Simulation summary

With r2SCAN+rVV10, we obtain for Hf$_3$Pt$_4$S$_{14}$ (R$\bar{3}$, No. 148) a density of 6.64 g cm⁻³, a decomposition energy (negative if stable) of 29 meV/atom and an atomization energy per atom of 5.17 eV per atom.

Calculations on Hf$_3$OS$_5$ (P2$_1$/m, No. 11) with r2SCAN+rVV10 yield a lightest principal electron mass of 0.30 mₑ, an electron effective mass in the heaviest direction of 6.22 mₑ, a splitting between the lowest and next conduction bands at the conduction band minimum of 0.24 eV, a smallest vertical gap to the next band up among states near the conduction band edge of 0.00 eV, an energy separation between the CBM and the opposite-spin conduction band edge of 0.00 eV and a m$_h$* along the lightest direction of 0.47 mₑ.